{"compound": "YIn2N3", "space_group": "P-3m1", "system": "on the lattice of YSc2N3", "method": "PBE", "lowest optical phonon at the zone centre (negative if imaginary) [cm⁻¹]": 108.2}